compound; space group; method; alloy formation enthalpy from the Fm-3m parent compounds RbH and KH [meV/atom]
KRbH2; P4/mmm; PBE; 8.801